Calculated properties

Lu7Ni8Zn14 (Fm-3m) / DFT-r2SCAN / volume 15.8 Å³ per atom
ZnMn2GeN4 (I-42m) / DFT-r2SCAN / volume 11.6 Å³ per atom